Calculated properties

[r2SCAN] Ga4GeSb2Se (I-42m): shear modulus G = 34 GPa, tensile modulus = 85 GPa
[Boltzmann equation in the hybrid HSE06, with Bi's mass set to 74.9] GaMg2BiN4 (Pmn21), temperature: 300, mass of: Bi, mass: 74.9: relative coherence contribution to the lattice thermal conductivity at 300 K (BTE, HSE06, mass of one element modified) = 0.36 %, 4ph share of the total scattering rate of heat-carrying phonons at 300 K (HSE06 phonon BTE, mass substitution on one element) = 2.9 %, phonon mean free path at 50% cumulative lattice thermal conductivity at 300 K (BTE, HSE06, one element's mass changed) = 274.6 nm, lattice thermal conductivity along the a axis at 300 K from the Boltzmann transport equation using HSE06, with the mass of one element altered = 69.82 W m⁻¹ K⁻¹, BTE-calculated LTC along the b axis at 300 K using the HSE06 hybrid functional with one element assigned a different mass = 47.12 W m⁻¹ K⁻¹, c-axis κL at 300 K (HSE06, phonon BTE, one element's mass modified) = 58.59 W m⁻¹ K⁻¹
[r2SCAN] Sr3AsP (P21/c): net spin moment = 0.0 μB/atom
[r2SCAN] InLa2O (Cmcm): V/N = 24 A^3/atom
[r2SCAN] SrTa2Sb2O9 (I4/mmm), (103) surface (remark: perhaps lowered by a distortion): surface energy per unit area = 0.7 J/m^2
[r2SCAN] Ca4Ni2RuC5 (C2), spin-orbit: if heavy: ρel-ph (T = 300 K, lowest-resistivity direction) = 31.76 μΩ·cm, ratio of the resistivity along the least conductive direction to that along the most conductive = 86.26, ρph(77 K) from Ziman's formula (r2SCAN, with any SOC correction) = 12.05 μΩ·cm, phonon-limited TCR at 300 K (r2SCAN, including any SOC correction) = 0.397 % per K, r2SCAN Drude scattering time τ of electrons at 300 K, including any SOC correction = 17.5 fs, r2SCAN plasma energy including any spin-orbit correction = 1.83 eV
[r2SCAN+U with the gap of HSE06, with independent particles] V3Rh2GaO12 (P-1): k_film(248 nm) = 0.67, refractive index n of the film at 248 nm = 2.42
[HSE06] Gd3Y13O24 (P1): calculated VBM–CBM gap = 5.5 eV